Crystal	Space group	Theory	Volume [Å³/atom]
InB5N6	P-6m2	PBE+D3(BJ)	11